Computed values

When an O atom (in O4Ru; bonded to Ru, and to C of the surface) of reacted RuO4 (turned into CH3O4Ru (with CH3 from the slab, on Si)) on amorphous SiO2 with 4.1 Si-CH3 per nm² (coverage 0.69 per nm²) is calculated with r2SCAN ΔSCF on r2SCAN+rVV10 geometries (remark: not checked against measurements; one small patch, and a learned potential made the glass; other products may be lower), the O 1s initial-state shift vs. Ru-bound O in RuO4(g) is -1.34 eV.